Calculated properties

[r²SCAN] interstitial H near the interface of amorphous La2O3 on amorphous HfO2, 5.3 Å into the amorphous La2O3 from interface 2, bonded to 1 La + 1 O at charge +1, bonded to 3 La at charge -1 (remark: one site in one model; includes a wider rearrangement of the stack; the same calculation in HSE06 missed its lab check): thermodynamic charge-state transition energy (+1/-1) measured from the valence band top of amorphous La2O3 = 2.24 eV
[LDA] heterobilayer of SnSSe over HfSe2, stacked AbC BaC, with atomic planes S, Sn, Se from the bottom up in the upper layer, site letters run upward, cations lowercase and anions uppercase, layers constrained to equal in-plane lattice constants (remark: not checked against measurements; rough, as the gap is nearly or fully closed): energy referenced to the AbC AcB stacking order = 14.25 meV per unit cell, interlayer gap Δz between the interfacial atomic planes = 2.900 Å, potential step ΔV (upper minus lower vacuum) = 119.9 mV, rigid-layer shear mode frequency = 13.4 cm⁻¹, out-of-plane rigid-layer mode frequency = 29.8 cm⁻¹
[rev-vdW-DF2] SiH3N(CH3)2* → SiH2N(CH3)2* + H* on the Mo/Si-terminated (110) surface of tetragonal MoSi2 (remark: not checked against measurements): ΔE_rxn (species adsorbed separately) = -0.05 eV
[rev-vdW-DF2] AlI adsorbed on the F-precovered (13.8 nm⁻²), Al/Rh-terminated RhAl(110) surface, in-plane cell area 1.01 nm² (remark: the surface itself rearranges; the layer rearranges into a lower form than its reference; an adsorbed state may be short-lived; may include a further rebuilding of the surface; the layer is metastable): d(Al_ads–Rh_surf), shortest = 2.52 Å, nearest-neighbour distance from adsorbate Al to surface Al = 2.75 Å, d(I_ads–Rh_surf), shortest = 2.87 Å, Al–I bond length in the adsorbate = 2.59 Å
[ωB97M-V/SMD//B3LYP-D4 with 12 explicit outer waters] [Mg(C2HO4)(H2O)4]+ in water, octahedral, singlet, ligand bound by 2 carboxyl O, protonated at carboxyl O; ligand, in any protonation state: oxalate: total outer-water charge (IAO) = 0.43 e
[PBEsol on r2SCAN geometries] Ti2CN (I4_1/amd), Zn replacing C (Zn_C), chemically ordered alloy (remark: not checked against measurements): heat of solution of zinc (references: bulk Zn, diamond-phase carbon) = 4.51 eV
[HSE06 on r2SCAN geometries] C-substituted AlN (P63mc, Al-site dopant fraction 6.25%, dopant concentration 3.0×10²¹ cm⁻³), supercell with periodic neutral dopants, lattice constants from r2SCAN for the undoped host, m site, no spin-orbit (remark: not checked against measurements): mean energy of the minority-spin C p level in the conduction band (above the valence band edge) = 5.88 eV, bottom of the minority-spin C p level in the conduction band (above the valence band edge) = 5.59 eV, top of the minority-spin C p level in the conduction band (above the valence band edge) = 5.99 eV, filling of the minority-spin C p level in the conduction band = 0.0 %, share on C of the minority-spin C p level in the conduction band = 45 %
[r2SCAN-D4//ωB97X-D3(BJ)] entrance-channel complex of the gas-phase NbH2Cl3 + AlH3 → NbH3Cl2 + AlH2Cl exchange reaction, in the singlet electronic state (remark: not checked against measurements): H_rel (298 K, separated reactants as zero) = -143.8 kJ/mol
[DD-RSH-CAM] Si2CN4 (silicon carbodiimide nitride) (Aea2), Sc replacing Si (Sc_Si) (remark: the carriers may be the host's own; a charge may not be stable; a further charge may be stable; this method missed its lab check): highest stable charge q = 1 e
[r²SCAN] Mo (molybdenum) (Im-3m), I–vacancy complex, I coordinated by 14 Mo, vacancy formation energy included, I referenced to gas-phase I2 (remark: not checked against measurements): dissolution energy neglecting zero-point vibrations = 3.57 eV, ZPE-corrected solution energy = 3.59 eV
[HSE06 on r2SCAN+rVV10 geometries] polar o-ZrO2 co-doped on the cation sublattice with La (12.5%) and W (6.25%), zero stress, one Zr26La4W2O64 SQS supercell, coherent switching, oxygen moving across the cation planes, Pbcm pathway: theoretical band-gap energy (at the transition state) = 3.59 eV
[r²SCAN] an O vacancy near the interface of amorphous HfO2 on amorphous SiO2, 2.0 Å into the amorphous HfO2 from interface 1 (remark: one site in one model; the defect moves or rebonds away from this site; a lower structure may be missing; the same calculation in HSE06 missed its lab check): thermodynamic charge-state transition energy (+2/0) measured from the valence band top of amorphous HfO2 = 3.28 eV
[r2SCAN+rVV10] hydroxylated m-HfO2(001) (7.6 bridging OH nm⁻²), reaction O-H* + O-Ta(NtBu)(NEt2)2* → (O)2Ta(NtBu)(NEt2)* + HNEt2 (later ligand exchange; following O-H* + Ta(NtBu)(NEt2)3 → O-Ta(NtBu)(NEt2)2* + HNEt2; the grafted Ta is bonded to two O and one OH of the surface), in-plane supercell area of 1.06 nm² (remark: not checked against measurements): reaction energy to the separated products = 1.74 eV, ΔEr (to separated products, best site found) = 1.03 eV, reaction energy to the bound products, pre-desorption = 0.02 eV, energy required to desorb the gaseous product = 1.73 eV
[r2SCAN ΔSCF on r2SCAN+rVV10 geometries] bare GaN(10-10), C atom (in C8H13Pt; bonded to 3 H and C) of reacted Pt(MeCp)Me3 (split into C8H13Pt (on Ga and N) and CH3 (on Ga)), coverage 1.01 per nm² (remark: not checked against measurements; other products may be lower): core-level C 1s binding-energy shift (relative to C bonded to 3 H and C in gaseous Pt(MeCp)Me3) = -0.59 eV, initial-state part of the C 1s shift (relative to C bonded to 3 H and C in gaseous Pt(MeCp)Me3) = 1.19 eV, final-state (screening) part of the C 1s shift (relative to C bonded to 3 H and C in gaseous Pt(MeCp)Me3) = -1.78 eV
[rev-vdW-DF2] CH3 adsorbed on Ru/Si-terminated CsCl-type RuSi(110) precovered with 6.2 CO per nm², in-plane cell area 0.97 nm² (remark: the surface itself rearranges): d(C_ads–Si_surf), shortest = 1.90 Å, C–H bond length in the adsorbate = 1.10 Å
[r2SCAN with half a core hole] amorphous In-Ga mixed oxide with a molar In-to-Ga ratio of 2:1, O atom (neighbours Ga at 1.84 Å (which has 4 O), In at 2.14 Å (5 O), In at 2.15 Å (6 O)), sample 6, generated by quenching, no defect introduced, smeared by 1 eV, energy axis anchored to the peak position measured for ZnO (remark: such values missed their lab check; a learned potential made the glass): leading-edge position of the O K-edge XAS at σ_abs = 0.25 Mb = 531.70 eV, centre of gravity of the oxygen K-edge X-ray absorption spectrum over 528–548 eV = 538.76 eV, oxygen K-edge absorption peak energy (1st of 4 peaks) = 533.2 eV, O K-edge XAS peak position (peak 2 of 4) = 534.8 eV, O K-edge XANES peak position (peak 3 of 4) = 541.0 eV, E_peak (O K-edge XAS, peak 4 of 4) = 543.9 eV
[PBEsol on HSE06 geometries] α-aluminum(III) oxide, Ge replacing Al next to Si replacing Al (Ge_Al–Si_Al), charge -1, spin 1/2, about C3 symmetry, nucleus: Al with 6 O at 1.84 to 2.01 Å, 4.47 Å from the atom with the most spin, mean of 3 alike (remark: this charge is never the stable one; the isotropic part lacks core polarization): ²⁷Al isotropic hyperfine coupling constant = 8.82 MHz, ²⁷Al dipolar hyperfine coupling b (A∥ = a_iso + 2b) = 0.64 MHz
[HSE06 on r2SCAN geometries] amorphous In-Ga oxide (In:Ga = 3:1), O atom (bonded to 4 In; 3.62 Å from the defect) at an O vacancy holding one H (charge -1; as H on metal; the missing O was bonded to 4 In; nearest metals In at 1.7 Å, In at 2.3 Å, In at 2.4 Å, In at 2.7 Å and In at 3.2 Å) (remark: such values missed their lab check; a learned potential made the glass; it may ionize in a larger cell; metals trap two of the electrons, and in HSE06 such forms are almost never as stable as charge +1): ¹⁷O quadrupole coupling constant (C_Q) = 2.81 MHz
[r2SCAN+rVV10] amorphous SiO2 surface with 1.4 free OH/nm², etch step (*O)SiF3 + HF(g) + NH3(g) → *OH + NH3(g) + SiF4(g) (HF breaking the last Si-O back bond, with NH3 as the proton's relay; once the site has reacted with 2 HF), scission of the 1.59 Å bond at the Si with starting bonds Si-F 1.56, 1.57, 1.58 Å and Si-O 1.59 Å, in-plane cell area 1.45 nm² (remark: one patch of a glass that a learned potential made; one site of one small amorphous model; the surface is metastable, as it has a lower form): theoretical energy gap Eg of the thin slab with its surface states prior to the reaction = 5.65 eV, theoretical thin-slab E_gap incl. surface states after reaction and desorption of any volatile product = 5.65 eV
[r2SCAN molecular dynamics] restructured variant of non-crystalline Si3N4 carrying both NH and F, one impact of a neutral 50 eV Ar atom, incident at 75° from the normal, on a line that passes 1.95 Å from F 0.4 Å below the top and 1.99 Å from H 0.7 Å above the top, slab at 0 K, depths below the host's highest atom, negative above it (remark: one trajectory, not a mean; a learned potential made the glass): instantaneous penetration depth of the projectile at 0.8 fs = -3.24 Å, instantaneous penetration depth of the projectile at 5 fs = -3.07 Å, instantaneous penetration depth of the projectile at 9.2 fs = -2.90 Å, instantaneous penetration depth of the projectile at 13.4 fs = -2.73 Å, instantaneous penetration depth of the projectile at 17.6 fs = -2.57 Å, instantaneous penetration depth of the projectile at 21.8 fs = -2.41 Å
[HSE06 on r2SCAN geometries] a-InGaZnO (In:Ga:Zn = 3:1:1), O atom (bonded to 4 In; 3.40 Å from the defect) at interstitial H (charge -1; as a hydroxyl; nearest metals Ga at 2.5 Å, In at 2.6 Å, In at 2.7 Å, Zn at 2.8 Å and In at 2.8 Å) (remark: such values missed their lab check; a learned potential made the glass; it may ionize in a larger cell; metals trap two of the electrons, and in HSE06 such forms are almost never as stable as charge +1): ¹⁷O quadrupole coupling constant (C_Q) = -2.48 MHz
[TASK] an N dangling bond (backed by two Si and one Ga) with added F near the interface of Si3N4 on the polar faces of GaN, 1.3 Å into the amorphous Si3N4 from interface 1, the Ga face, (0001), of GaN against Si3N4 (remark: one site in one model; the glass itself may hold the carrier; a lower structure may be missing; the passivant doesn't stay bonded at the defect; the defect moves or rebonds away from this site; the same calculation in HSE06 missed its lab check): (-1/-2) charge transition level above the VBM of GaN = 0.86 eV
[rev-vdW-DF2//r2SCAN+rVV10] adsorbate-free Au(111), etch step CH3F(g) → CH3 (on 1 Au) + F (on 2 Au) (CH3F breaking its C-F bond), surface area of 1.16 nm² per cell (remark: not checked against measurements): reactant adsorption energy before reaction (negative means binding) = -0.16 eV, ΔE from the separated reactants to the product = 0.75 eV
[rev-vdW-DF2] In2S3 bilayer (α-In2Se3 type) with the upper layer fourfold side up on the lower layer fourfold side down, sliding from AbBcA BaCcB to AbBcA CbAaC, biaxially strained by -4%, stacking written from the bottom layer up, anion sites capitalized (remark: not checked against measurements; a layer's own planes slip at some shifts, so it may keep its form only by symmetry): in-plane lattice parameter a constrained to the monolayer value with the stated strain applied = 3.735 Å, change in electrostatic potential difference across the slab (vacuum above minus vacuum below) = -25.1 mV, half the magnitude of the change in 2D out-of-plane polarization on switching = 0.111 pC/m, interlayer shear strength = 330 MPa
[r2SCAN + T-matrix and Boltzmann transport] 4H-SiC (P63mc), Y on Si's site, 4H polytype, quasi-cubic (k) Si site, neutral, 1 unpaired electron, 1e20 defects/cm³, 300 K, relaxation-time approximation (remark: this method missed its lab check; leaves out scattering by the defect's spin or reorientation; rough, as its electronic state depends on the k-points): 50% accumulation frequency of the lattice thermal conductivity = 3.9 THz, phonon mean free path at 50% cumulative thermal conductivity = 180 nm
[transition-state theory on rev-vdW-DF2 with r2SCAN+rVV10's prefactor] single adatom of Ga on a one-layer-thick MoSe2 sheet (remark: the same calculation in r2SCAN+rVV10 missed its lab check on barriers): Γ_hop per path in the easiest direction at 25 °C = 2.3e+10 s⁻¹, Γ_hop per path in the easiest direction at 100 °C = 6.5e+10 s⁻¹
[rev-vdW-DF2] reaction Pt(CH2CHCH2)2(g) + O3(g) → Pt(s) + 2 CH2CCH2(g) + O2(g) + H2O(g) (remark: this method missed its lab check, putting depositions too far uphill): ΔE_rxn (electronic) = -1.92 eV, ΔG_rxn (200 °C, each gas at 1 bar) = -3.65 eV, ΔG_rxn (300 °C, each gas at 1 bar) = -3.98 eV, ΔG_rxn (400 °C, each gas at 1 bar) = -4.31 eV
[HSE06-D3(BJ)//r2SCAN+rVV10] fluorine-terminated rutile SnO2(110) at 9.3 F nm⁻², ligand transfer F* + Si(CH3)4 → CH3* + SiF(CH3)3, which hands CH3 to a top Sn atom (originally bonded to 5 O and 1 F), surface area of 1.29 nm² per cell (remark: not checked against measurements; sensitive to the slab's thickness): reactant adsorption energy before reaction (negative means binding) = -0.49 eV, energy of the adsorbed product state with respect to the separated reactants = -0.82 eV, overall reaction energy for the lowest-energy surface structure found, separated reactants to separated products = -1.21 eV
[HSE06 on r2SCAN geometries] amorphous In-Ga-Zn oxide (In:Ga:Zn = 5:1:3), In atom (bonded to 5 O; 2.83 Å from the defect) at interstitial H (charge +1; as a hydroxyl; nearest metals In at 2.6 Å, In at 2.6 Å, In at 2.7 Å, In at 2.7 Å and In at 2.8 Å) (remark: such values missed their lab check, which had only other elements; a learned potential made the glass; the sign means little, as η is near 1): indium-115 quadrupolar coupling C_Q = -226 MHz
[one-shot HSE06 on r2SCAN+rVV10 orbitals and geometries] substrate-free Hf0.5Zr0.5O2 film 8 cation layers thick, cut parallel to the (110) plane of the monoclinic P21/c crystal, alternating planes of hafnium and zirconium, uptake of 3 HCl per 38 Å² cell on each face (remark: not checked against measurements; sensitive to the arrangement of H): ionisation energy change ΔIE from the bare film (bulk band-edge reference, two-face average) = 2.70 eV
[ωB97M-V//ωB97X-D3(BJ)] gaseous Cu(nacnac)(N2), name: (N,N'-dimethyl-2,4-pentanediiminato)(dinitrogen)copper: positive-ion energy change on relaxing from the neutral's geometry = -0.10 eV
[r2SCAN-D4/SMD//B3LYP-D4] the aqueous cleavage of the Si-O bond of Si(OH)3-OB(OH)3⁻ (a cluster model of borosilicate glass) by HF with H3PO4, 3 further explicit waters, etchant at 1 mol/L, its parts already together, associative path (remark: this method missed its lab check; the change with temperature is unreliable): log10 of the reaction rate per bond in 1/s from the Eyring equation at 80 °C with the preassociated etchant complex at 1 M = 4.3, log10 of the reaction rate per bond in 1/s from the Eyring equation at 160 °C with the preassociated etchant complex at 1 M = 5.8